Computed values

HSE predicts that ditungsten boride [I4/mcm, #140] (ε_biax = +1.5% in the (110) plane, all other strains zero) has a density of states within about 0.2 eV of the Fermi energy of 0.439 states/eV per atom.
HISS gives ZrGa2Al3 [P-4m2, #115] a density of states within about 0.2 eV of the Fermi energy of 0.231 states/eV per atom.
GGA-PBEsol gives In4BSb5 [Imm2, #44] (under biaxial strain of +1% in the (001) plane) a density of states within about 0.2 eV of the Fermi energy of 0.065 states/eV per atom, an energy relative to the unstrained structure of 1.257 meV atom⁻¹ and a mean in-plane stress (negative in compression) of 0.662 GPa.
DFT-LDA predicts that AuIn2 [Fm-3m, #225] (-0.8% [111] uniaxial strain) has a density of states within about 0.2 eV of the Fermi energy of 0.341 states/eV per atom and a mean Fermi speed of 11.62 10⁵ m/s.
LAK predicts that TaTiW6 [P4/mmm, #123] (remark: doubtful) has a density of states within about 0.2 eV of the Fermi energy of 0.631 states/eV per atom.
TM predicts that orthorhombic palladium monosilicide (under biaxial strain of -1% in the (001) plane) has a density of states within about 0.2 eV of the Fermi energy of 0.295 states/eV per atom, an energy relative to the unstrained structure of 1.872 meV atom⁻¹ and a mean in-plane stress (negative in compression) of -2.169 GPa.
OFR2 predicts that Ca2AuIn [P4/mmm] has a density of states within about 0.2 eV of the Fermi energy of 0.594 states/eV per atom.
r²SCAN gives Ca3Hg2Ga [P4/mmm, #123] (at the lattice parameters of Ca3Ag2Ga) a density of states within about 0.2 eV of the Fermi energy of 0.458 states/eV per atom.
GGA-PBEsol gives BaLaPd2 [P4/mmm] a density of states within about 0.2 eV of the Fermi energy of 0.539 states/eV per atom, a mean Fermi speed of 4.740 10⁵ m/s, a G_H of 18.42 GPa, a modulus of elasticity (Hill average) of 49.50 GPa, a second-order elastic constant C11 of 84.83 GPa and a second-order elastic constant C12 of 41.31 GPa.
WC predicts that Ti3W2Ru [P4/mmm, #123] has a density of states within about 0.2 eV of the Fermi energy of 1.101 states/eV per atom.
vdW-DF2 gives Ag5Se [P-62m, #189] a density of states within about 0.2 eV of the Fermi energy of 0.235 states/eV per atom.
HSE gives TaRhPt [P6_3/mmc, #194] a density of states within about 0.2 eV of the Fermi energy of 0.240 states/eV per atom, a G_H of 83.14 GPa, a modulus of elasticity (Hill average) of 226.8 GPa, a second-order elastic constant C11 of 433.9 GPa, a second-order elastic constant C12 of 242.7 GPa and a second-order elastic constant C13 of 175.9 GPa.
DFT-LDA predicts that TaNiSi [F-43m] (-2% biaxial strain in the (001) plane) has a density of states within about 0.2 eV of the Fermi energy of 0.711 states/eV per atom, a mean Fermi speed of 3.942 10⁵ m/s, an energy relative to the unstrained structure of 12.01 meV atom⁻¹ and a mean in-plane stress (negative in compression) of -6.812 GPa.
DFT-LDA gives CdZr3N [Pmmm, #47] a density of states within about 0.2 eV of the Fermi energy of 0.666 states/eV per atom.
r²SCAN predicts that BaZnGe [P6_3/mmc, #194] has a density of states within about 0.2 eV of the Fermi energy of 0.194 states/eV per atom, an intraband plasma frequency ω_p (isotropic average) of 1.845 eV, a free-carrier plasma energy in the ab plane of 2.112 eV, a Drude plasma energy ħω_p along the c axis of 1.133 eV, a (ρλ)_avg over directions of 71.59 10⁻¹⁶ Ω m² and a (ρλ)_ab of 57.83 10⁻¹⁶ Ω m².
vdW-DF3-opt1 gives Ti3Sn [Pm-3m, #221] (+1% [111] uniaxial strain) a density of states within about 0.2 eV of the Fermi energy of 1.486 states/eV per atom, an energy relative to the unstrained structure of 1.098 meV atom⁻¹ and a stress along the uniaxial loading direction (positive for tension) of 2.103 GPa.
HSE03 predicts that In5N2As3 [R3m] (at 3 GPa) has a density of states within about 0.2 eV of the Fermi energy of 0.073 states/eV per atom.
TM predicts that Y6AlGaN2 [Fm-3m, #225] (applied [110]–[001] shear of +4.5%) has a density of states within about 0.2 eV of the Fermi energy of 0.397 states/eV per atom, an energy relative to the unstrained structure of 8.887 meV atom⁻¹ and a shear stress σ_s of 2.989 GPa.
SCAN+rVV10 predicts that osmium dinitride [Pnnm, #58] has a density of states within about 0.2 eV of the Fermi energy of 0.203 states/eV per atom.
HSE predicts that HfMoB2 [Amm2, #38] (at the lattice parameters of TaMoB2) has a density of states within about 0.2 eV of the Fermi energy of 0.093 states/eV per atom.
DFT-LDA predicts that Ag3IrAu2 [P4/mmm, #123] has a density of states within about 0.2 eV of the Fermi energy of 0.681 states/eV per atom.
HSE12s+SOC gives Pt4GaGe [P4/mmm, #123] a density of states within about 0.2 eV of the Fermi energy of 0.138 states/eV per atom.
HSE predicts that TiRuNiAl [P4mm] has a density of states within about 0.2 eV of the Fermi energy of 0.222 states/eV per atom and a mean Fermi speed of 6.198 10⁵ m/s.
revTPSS gives AgBaOH [P4/nmm, #129] a density of states within about 0.2 eV of the Fermi energy of 0.098 states/eV per atom.
r2SCAN+SOC predicts that CrB-type YGe (-1.2% [100] uniaxial strain) has a density of states within about 0.2 eV of the Fermi energy of 0.471 states/eV per atom, a mean Fermi speed of 4.837 10⁵ m/s, an energy relative to the unstrained structure of 1.127 meV atom⁻¹ and a stress along the uniaxial loading direction (positive for tension) of -1.505 GPa.
HSE gives InAlBSb3 [P3m1] a density of states within about 0.2 eV of the Fermi energy of 0.044 states/eV per atom, a G_H of 32.34 GPa, a modulus of elasticity (Hill average) of 81.75 GPa, a second-order elastic constant C11 of 94.38 GPa, a second-order elastic constant C12 of 33.33 GPa and a second-order elastic constant C13 of 32.53 GPa.
AM05 predicts that TaNi2Si2 [I4/mmm] (on the lattice of HfNi2Si2) has a density of states within about 0.2 eV of the Fermi energy of 0.450 states/eV per atom.
mBEEF gives PtAl4Ga [P4/mmm, #123] a density of states within about 0.2 eV of the Fermi energy of 0.254 states/eV per atom.
r2SCAN+rVV10 gives LaRhGa [C2/m, #12] a density of states within about 0.2 eV of the Fermi energy of 0.579 states/eV per atom.
rev-vdW-DF2 predicts that Ta5Cu [Cmmm, #65] has a density of states within about 0.2 eV of the Fermi energy of 0.749 states/eV per atom.
HSE06+D3(BJ) gives BiIn2SbTe6 [Cm, #8] (applied [100]–[010] shear of +6.75%) (remark: doubtful: the k-mesh, or the interpolation on it, may be too coarse) a density of states within about 0.2 eV of the Fermi energy of 0.045 states/eV per atom.
r2SCAN+SOC predicts that NbAu3 [P4/nmm, #129] has a density of states within about 0.2 eV of the Fermi energy of 0.694 states/eV per atom.